Computed values

We ran r²SCAN on r²SCAN+rVV10 geometries on a surface Pt atom (bonded to 9 Pt, and to Cl of the adsorbate; level with the adsorbate-free surface's top heavy atom; one of 4 alike) beside the adsorbed product of the step WCl5 → WCl4* + Cl* on clean Pt(111) (surface coverage 0.94 nm⁻²) (remark: the program warned about the relaxation's electronic state; the product may have lower forms) and found that its Q_Bader of Pt (ground state) is 0.06 e, its atoms-in-molecules (AIM) charge on Pt with the core vacancy present and its charge counted is 0.10 e and its CLS_max − CLS_min for Pt 4f7/2 over like atoms (initial state) is 0.27 eV.
We ran DFT-r2SCAN on amorphous Ta50C25N25 with one Ta atom replaced by Pt (averaged over the different sites) (remark: a learned potential made the glass) and found that its net atomic charge of Pt from Bader analysis is -0.53 e, its V_Bader(Pt) is 19.3 Å3, its on-site magnetic moment of Pt is 0 μ_B and its nearest-neighbor distance of Pt is 2.11 Å.
We ran DFT-r2SCAN on a single additional Pt atom in ZrC (#225) (occupying a C site after displacing its C atom) and found that its q_Bader(Pt) is -1.26 e, its atomic magnetic moment of platinum is 0 μ_B, its relaxation volume ΔV_rel is 23.6 Å3, its shortest platinum-carbon distance is 2.19 Å and its shortest platinum-zirconium distance is 2.57 Å.
We ran DFT-r2SCAN on Pt migration by the vacancy mechanism in HfB2 (P6/mmm) (on Hf's site, paired with a vacancy of Hf) and found that its q_Bader(Pt) at the transition state is -0.69 e, its magnetic moment of Pt at the transition state is 0 μ_B, its saddle-point relaxation volume is 5.6 Å3, its closest Pt-B contact in the saddle-point configuration is 2.21 Å and its closest Pt-Hf contact in the saddle-point configuration is 2.68 Å.